Calculated properties

L12 Pd₃Fe
functional: EAM (force field)
volume: 14 Å³ per atom

CdY₄La in P4/mmm, No. 123
functional: DFT-PBEsol
volume: 30 Å³ per atom

BaCaAg2Zn2 in P-3m1
functional: DFT-r2SCAN
volume: 26 Å³ per atom

RhNiMg₄ in Cmmm, No. 65, -2% isotropic strain within the (010) plane
functional: r2SCAN-L
volume: 16 Å³ per atom